Calculated properties

| compound | case | method | remark | Ga 1s XPS binding energy shift (initial-state approximation) referenced to the mean of all Ga sites in the defect-free film [eV] | initial-state Ga 1s core-level binding energy shift relative to the same atom in the defect-free structure [eV] |
|---|---|---|---|---|---|
| amorphous-phase InGaZnO4 | Ga atom (with a share of the trapped electrons; neighbours O at 1.90, 1.91 and 1.95 Å; nearest metal In at 2.95 Å; 1.38 Å from the defect) at an O vacancy (charge 0; the missing O was bonded to 3 In and 1 Ga; nearest metals Ga at 1.4 Å, In at 1.9 Å, In at 2.2 Å, In at 2.6 Å and Ga at 3.4 Å) | DFT (r2SCAN) | not checked against measurements; a learned potential made the glass; with the core hole its sign may differ | 0.45 | 0.13 |